DFT results

With r²SCAN, we obtain for BiFe4Pd15 (#123) a plasma frequency of 3.19 eV, a rms Fermi velocity of 3.75 ×10⁵ m/s, a resistivity times mean free path of 24.6 ×10⁻¹⁶ Ω m², a lowest plasma frequency of 2.77 eV, a highest plasma frequency of 3.39 eV and a resistivity times mean free path along best axis of 21.4 ×10⁻¹⁶ Ω m². With r²SCAN, we obtain for Zr2Mn3Ru (P63/mmc) a mean Bader charge (Zr) of 1.31 e, a mean Bader charge (Mn) of -0.31 e and a mean Bader charge (Ru) of -1.70 e.